Simulation summary

SCAN predicts that Lu3Y2GaN6 (space group P-6m2) has a hole eff. mass (directional harmonic avg.) of 0.324 m_0.
r2SCAN predicts that AlSiO₃ (space group P-31m, trigonal) has a hole eff. mass (directional harmonic avg.) of 0.897 m_0 and a highest zone-center phonon frequency of the computed cell of 849.6 cm-1.